When Ba3Ca2Ge2N6 (C2/c) is calculated with DFT-r2SCAN, the bulk over shear modulus is 2.39, the longitudinal sound speed is 4.77 km/s, the transverse sound speed is 2.47 km/s, the mean sound speed is 2.77 km/s, the Debye temperature is 313 K and the minimum lattice thermal conductivity is 0.78 W/(m K).

When Ti2TaB6 (P6/mmm, hexagonal) is calculated with DFT-r2SCAN, the colour CIELAB (L*) is 77, the colour CIELAB (a*) is -1, the colour CIELAB (b*) is 2 and the colour CIELAB (C*) is 3.